Simulation summary

Q: What does r2SCAN (on a learned potential's structures, which DFT didn't relax again where its forces were small, with any size correction from that potential's own relaxations) give for Be3O4Sr (P-62c) (remark: here with no correction for the supercell's size)?
A: The interstitial Cu migration barrier along the lowest-energy path is 1.61 eV.

Q: What does DFT-HSE06 give for Cu2GeO4Zn (P2/c)?
A: The calculated band gap is 2.15 eV.